1. Mo (Im-3m), ordered alloy with Ga on 1 of 16 Mo sites, neutral Mo15Ga cell of symmetry Pm-3m, in tension along [100], other stresses relaxed: r²SCAN volume change (at 1% tensile strain) 0.4 %, volume change (at 2.5% tensile strain) 1.1 %, volume change (at 5% tensile strain) 2.2 %, volume change (at 7.5% tensile strain) 3.2 %, volume change (at 10% tensile strain) 4.0 %, volume change (at 12.5% tensile strain) 4.5 %
2. reaction CH2* + O* → CH* + OH* on the Ir(100) surface: harmonic transition-state theory on r²SCAN+rVV10//rev-vdW-DF2 (remark: the same calculation in rev-vdW-DF2 missed its lab check on barriers; a lower minimum lies just before the saddle) log10 of the forward rate constant in s⁻¹ (200 °C, per site at unit coverages) 8.0, log10 of the forward rate constant in s⁻¹ (300 °C, per site at unit coverages) 8.8, log10 of the forward rate constant in s⁻¹ (400 °C, per site at unit coverages) 9.4
3. Sn at the (11-24)[1-100] symmetric tilt grain boundary in hcp Ru, 1.55 solute atoms per nm²: PBEsol (remark: the same calculation in r2SCAN missed its lab check) segregation energy from its most stable site in bulk Ru (negative if bound) (most stable site) -1.18 eV
4. In on Al's site near the interface of amorphous Al2O3 on amorphous In3GaZn2O8, 1.1 Å into the amorphous Al2O3 from interface 2, at a site bonded to 4 O, Fermi level at the VBM of amorphous In3GaZn2O8, against tetragonal In and fcc Al: HISS (remark: one site in one model; a hybrid's energy for a metal is a doubtful reference; not checked against measurements) formation energy (charge 0) 3.84 eV
5. product complex (PC) for the abstraction Si(OCH3)4(g) + O(g) → Si(OCH2)(OCH3)3(g) + OH(g), triplet state: PBE0-D3(BJ)//ωB97X-D3(BJ) (remark: not checked against measurements) enthalpy at 298 K relative to the separated reactants -49.7 kJ/mol
6. hexagonal titanium (Ti) (P63/mmc, No. 194), free-standing 0.59 nm diameter [10-10] nanowire, 8 atoms in one repeat length: PBEsol on rescaled r²SCAN geometries (remark: partly reconstructed from the ideal cut) density of states at the Fermi level 1.23 states/(eV atom)
7. tetragonal titanium(IV) oxide (TiO2) (P42/mnm, No. 136), rutile-type structure, uniaxial tension along [001], other stresses relaxed: r²SCAN (remark: past the first instability in r2SCAN) transverse strain (along [100], at 1% tensile strain) -0.3 %, transverse strain (along [100], at 2.5% tensile strain) -0.9 %, transverse strain (along [100], at 5% tensile strain) -1.7 %, transverse strain (along [100], at 7.5% tensile strain) -2.5 %, transverse strain (along [100], at 10% tensile strain) -3.2 %, transverse strain (along [100], at 12.5% tensile strain) -3.9 %
8. dissociation of adsorbed Al(C2H5)2F into adsorbed Al(C2H5)F and C2H5 on the Al-terminated Ni2Al3(10-11) surface: optB88-vdW//rev-vdW-DF2 (remark: the same calculation in rev-vdW-DF2 missed its lab check) activation barrier from the adsorbed reactant 0.36 eV, energy of the transition state relative to the gas-phase reactant -1.66 eV
9. cubic yttrium(III) oxide (Ia-3, No. 206), Hf-Ge pair (HfY–GeY), lowest-energy configuration for each charge state: HSE06 (remark: not checked against measurements) change in formation energy at a hydrostatic volume change of -1.5% (charge 0) -56 meV, change in formation energy at a hydrostatic volume change of +1.5% (charge 0) 46 meV, change in formation energy at -2% biaxial strain in the (001) plane in the most favourable orientation (charge 0) -176 meV, change in formation energy at +2% biaxial strain in the (001) plane in the most favourable orientation (charge 0) -80 meV, change in formation energy at -1% strain under uniaxial stress along [110] in the most favourable orientation (charge 0) -69 meV, change in formation energy at +1% strain under uniaxial stress along [110] in the most favourable orientation (charge 0) -23 meV
10. hexagonal osmium (Os) (P63/mmc, No. 194), free-standing 3.01 nm thick (11-20) film, decomposed using atomic-sphere projections, conduction along [0001] at 300 K, film of 22 atomic planes: r²SCAN (remark: magnetic here, unlike the bulk, perhaps spuriously; functionals differ widely on its moments) share of the ballistic conductance (layer 7 from the top) 4.3 %, share of the ballistic conductance (layer 8 from the top) 4.4 %, share of the ballistic conductance (layer 9 from the top) 4.5 %, share of the ballistic conductance (layer 10 from the top) 4.4 %, share of the ballistic conductance (layer 11 from the top) 4.6 %
11. one additional N atom incorporated in an amorphous Al60Ti40 matrix, one supercell, lowest-energy site, Ti at 1.94, 1.98, 2.11, 2.12 and 2.14 Å, without ZPE: PBEsol on rescaled r²SCAN geometries (remark: not checked against measurements; a learned potential made the glass) solution energy at the most stable site (per atom, from N2 gas) -3.07 eV
12. gaseous AlH(iPr), name: hydrido(isopropyl)aluminium: G0W0@ωB97X-D3(BJ)//ωB97X-D3(BJ) (remark: not checked against measurements) binding energy of occupied level 7 (counted from the highest, with levels of like energy grouped) 13.0 eV, binding energy of occupied level 8 (counted from the highest, with levels of like energy grouped) 13.8 eV, binding energy of occupied level 9 (counted from the highest, with levels of like energy grouped) 14.2 eV, binding energy of occupied level 10 (counted from the highest, with levels of like energy grouped) 15.3 eV, binding energy of occupied level 11 (counted from the highest, with levels of like energy grouped) 15.7 eV, binding energy of occupied level 12 (counted from the highest, with levels of like energy grouped) 19.1 eV
13. an extra Ti atom in amorphous Pd80Si20, relaxed from the largest voids, mean over sites: PBEsol on r²SCAN geometries (remark: not checked against measurements; a learned potential made the glass; other atoms move most in some hops) solution energy at the easiest hop's saddle (against bulk Ti) -0.45 eV
14. HfO2/SiO2 on a (001)-oriented silicon substrate, Si atom (bonded to 1 H at 1.50 Å, 2 O at 1.63 to 1.65 Å and 1 Si at 2.41 Å; bonded to the added H; 0.4 Å into the amorphous SiO2 from the Si/SiO2 interface at the channel's upper face) at interstitial H (charge -1; 1.4 Å into the amorphous SiO2 from the Si/SiO2 interface at the channel's upper face) in a stack: HSE06 ΔSCF (remark: atoms' shifts narrowly missed their lab check; one small model of the interface; the frozen core made Si's shifts 12% too large in test molecules; includes this model's interface dipole) core-level Si 2p binding-energy shift (relative to the mean line inside the Si without the defect) 1.67 eV
15. elementary step Si2H6* → SiH3SiH2* + H* on the Cp-precovered (2.7 per nm²) Si-terminated CoSi2(111) surface, 1.49 nm² surface supercell: harmonic transition-state theory on rev-vdW-DF2 (remark: this method missed its lab check on clean surfaces' barriers; the layer rearranges into a higher form than its reference, and a lower one may exist; the barrier may be far too high, as the path may not begin at the reactant's lowest pose; the search may have missed a lower arrangement of the layer; DFT didn't follow the whole path) log10 of the backward rate constant in s⁻¹ (300 °C, per site at unit coverages) 2.0
16. cubic ordered Ga0.75Al0.25P (P-43m, No. 215), Bi replacing Ga (BiGa), chemically ordered alloy: HSE06 distance from the Bi atom to its nearest neighbour, P (charge +2) 2.55 Å, displacement of the Bi atom from the lattice site (charge +2) 0.00 Å, distance from the Bi atom to its nearest neighbour, P (charge +1) 2.63 Å, displacement of the Bi atom from the lattice site (charge +1) 0.01 Å, distance from the Bi atom to its nearest neighbour, P (charge 0) 2.69 Å, displacement of the Bi atom from the lattice site (charge 0) 0.01 Å
17. bare β-Si3N4(10-10), Cl atom (bonded to Hf; one of 2 alike) of intact adsorbed HfCl4, coverage 0.76 per nm²: r²SCAN on r²SCAN+rVV10 geometries (remark: partly dissociated, with a bond stretched by over 18%; at best metastable, as a reacted form is lower) Bader charge of Cl (ground state) -0.53 e, Bader charge of Cl (with the core hole, counting its charge) 0.10 e, adsorbate's gain of Bader electrons with the core hole (which overstates the charge transfer) 0.22, range of the initial-state Cl 2p3/2 shifts over the like atoms (highest less lowest) 0.24 eV
18. clean C54 TiSi2(001) surface, C atom (bonded to H, O and 2 C; one of 4 alike) of intact adsorbed Ti(OiPr)4, at a coverage of 0.64/nm²: r²SCAN on r²SCAN+rVV10 geometries (remark: the thin slab distorts; the surface is metastable, as it has a lower form) Bader charge of C (ground state) 0.50 e, Bader charge of C (with the core hole, counting its charge) -0.60 e, adsorbate's gain of Bader electrons with the core hole (which overstates the charge transfer) 0.56, range of the initial-state C 1s shifts over the like atoms (highest less lowest) 0.06 eV
19. bare Co(0001), C atom (bonded to 2 H, C and Ga; C-C 1.53 Å, C-Ga 2.05 Å; one of 2 alike) of intact adsorbed GaEt3, coverage 1.19 per nm²: r²SCAN+rVV10 (remark: at best metastable, as a reacted form is lower) shortest bond length C-H 1.10 Å, longest bond length C-H 1.13 Å, height above the adsorbate-free surface's top heavy atom 2.6 Å
20. low-cristobalite SiO2(101) (single-silanol coverage: 4.9 nm⁻²), band of the O-H stretch of OH bonded to Ga (2 modes per cell) at the reacting site before the step Ga-O-H* + HfCl4 → Ga-O-HfCl3* + HCl (earlier: GaMe3 binds at O-H and loses Me as CH4, then H2O replaces the grafted group's Me with OH, releasing CH4 (twice)), 1.6 nm² supercell: rev-vdW-DF2 (remark: not checked against measurements) infrared intensity (per cell, field normal to the surface) 33 km/mol
21. regular Si-N bond in the near-interface region between nitrided SiO2 and the polar faces of 4H-SiC, 1.6 Å into the amorphous SiO2 from interface 1, the Si face, (0001), of 4H-SiC against nitrided SiO2, total charge 0, reaction: Si-N + HF → Si-F + H-N: HISS + transition-state theory with a kT/h prefactor (remark: one path at one site in one model; may include a change elsewhere in the stack; not checked against measurements) log10 of the zero-point-corrected forward rate per second (at 125 °C) -2.2, log10 of the zero-point-corrected forward rate per second (at 400 °C) 4.2, log10 of the zero-point-corrected reverse rate per second (at 125 °C) -3.9, log10 of the zero-point-corrected reverse rate per second (at 400 °C) 3.2
22. Zr(CH3C(CH2)CH3)I3* → ZrI3* + CH3C(CH2)CH3* on the Al-terminated D0_23-ZrAl3(110) surface: harmonic transition-state theory on rev-vdW-DF2 (remark: this method missed its lab check on barriers; only an estimate, as no saddle converged) log10 of the forward rate constant in s⁻¹ (200 °C) 3.9, log10 of the forward rate constant in s⁻¹ (300 °C) 5.8, log10 of the forward rate constant in s⁻¹ (400 °C) 7.2, log10 of the backward rate constant in s⁻¹ (300 °C, per site at unit coverages) 7.4
23. bare (110) surface of RuAl, ordered monolayer of the sulfonic acid C4H10O3S (R-SO3H → RSO3* + ½ H2, R = butyl), grafting density 3.99 molecules/nm², 1 per simulation cell: r²SCAN+rVV10 on rev-vdW-DF2 geometries (remark: not checked against measurements; r2SCAN+rVV10's magnetism here may be an artefact) reaction energy per molecule (from the uncoated surface and the gas, negative if favourable) -1.99 eV, work function of the uncoated surface 4.81 eV
24. orthorhombic ordered Mg0.5Zn0.5O (Pmc21, No. 26), C replacing O (CO), ordered alloy, substitution at a 2a site surrounded by 2 magnesium and 2 zinc atoms on average 1.98 Å away, grown to best favour this substitution, with carbon and oxygen chemical potentials of 0 and -3.28 eV referenced to the pure elements: r²SCAN with HSE06 band edges (remark: the host itself is unstable; the chemical potentials are unsure; not checked against measurements) formation energy with Fermi level at valence band top (charge +2) 1.19 eV, formation energy with Fermi level at valence band top (charge +1) 3.18 eV, formation energy with Fermi level at valence band top (charge 0) 5.03 eV, formation energy with Fermi level at valence band top (charge -1) 8.26 eV, formation energy with Fermi level at valence band top (charge -2) 12.68 eV, formation energy with Fermi level in mid gap 5.03 eV
25. hydroxylated m-HfO2(001) at a bridging OH coverage of 7.6 nm⁻², surface Hf atom (bonded to 6 O, and to F of the adsorbate; 1.1 Å below the adsorbate-free surface's top heavy atom) beside intact adsorbed MoF6, at a coverage of 0.95/nm²: PBEsol ΔSCF on r²SCAN+rVV10 geometries (remark: its lab check passed, but had no case like this; at best metastable, as a reacted form is lower; less sure for a transition metal in a compound) core-level Hf 4f7/2 binding-energy shift (relative to the substrate's own line) 0.42 eV
26. bilayer of WSSe (Se-W-S from the bottom) on WSSe (S-W-Se from the bottom) with its upper layer shifted 5/12 of the cell's long diagonal from AbA AbA stacking, at -4% biaxial strain, sites lettered from the bottom, anions in capitals, AbA BcB is at 1/3: r²SCAN+rVV10 (remark: not checked against measurements) energy relative to AbA BcB stacking 5.91 meV per unit cell, interlayer spacing between the facing atomic planes 3.432 Å, electrostatic potential step (vacuum above minus below) -13.8 mV
27. amorphous HfO2 film with Ti3AlC(001) top and bottom electrodes, Al atom (bonded to 1 O at 1.93 Å and 7 Ti at 2.74 to 3.10 Å; 3.1 Å from the defect's centre; in the electrode's outer plane) at a Ti vacancy (in the electrode's outer plane) in a stack: LAK ΔSCF on r²SCAN geometries (remark: atoms' shifts narrowly missed their lab check; one small model of the interface; the stack's own moments are left out; the frozen core made Al's shifts 12% off in test molecules) core-level Al 2p binding-energy shift (relative to the same atom without the defect) -0.21 eV
28. reactant complex of the gas-phase ligand exchange Ti(N(CH3)2)3Cp + Al(CH3)3 → Ti(N(CH3)2)2(CH3)Cp + Al(N(CH3)2)(CH3)2, singlet state: ωB97X-D3(BJ) entropy at 298 K and 1 bar relative to the separated reactants -239.0 J/(mol K), total Hirshfeld charge on the first reactant's atoms 0.36 e
29. trigonal ditantalum carbide (Ta2C) (P-3m1, No. 164), Cl trapped at a vacancy of C, Cl coordinated by 6 Ta: r²SCAN (remark: not checked against measurements; the lowest interstitial has a host atom off its site, which may take a high barrier to reach; in the undisturbed crystal it would dissolve less, bind to vacancies more strongly and perhaps move faster) binding energy of interstitial Cl to the vacancy (positive if they attract, without zero-point energy) 3.63 eV, binding energy of interstitial Cl to the vacancy (positive if they attract, with zero-point energy) 3.62 eV
30. cubic cadmium(II) telluride (CdTe) (F-43m, No. 216), under equibiaxial tensile strain in the (110) plane, relaxed along the normal: r²SCAN (remark: past the first instability in r2SCAN) stiffness of the softest long-wavelength acoustic wave (at 12% biaxial strain) 3.2 GPa, stiffness of the softest long-wavelength acoustic wave (at 14% biaxial strain) -11.4 GPa
31. intermediate of the gas-phase addition MoO2(acac)2 + BCl3 → MoO(BCl2O)(acac)2Cl, singlet, with both the old and the new bonds; acac: acetylacetonate: ωB97X-D3(BJ) entropy at 298 K and 1 bar relative to the separated reactants -188.1 J/(mol K), total Hirshfeld charge on the first reactant's atoms 0.28 e
32. AlAs (F-43m) with S on 1.56% of the As sites (3.4×10²⁰ cm⁻³), periodic array of neutral dopants, at the undoped r2SCAN lattice, no spin-orbit coupling: TASK on r²SCAN geometries (remark: not checked against measurements) band velocity relative to the undoped band's (corrected for the array's band folding, at the Fermi surface) 1, spectral weight kept by the unfolded band (at the Fermi surface) 96 %, share of the band on S (at the Fermi surface) 2.3 %, share of the band on the replaced atom before doping (at the Fermi surface) 0.7 %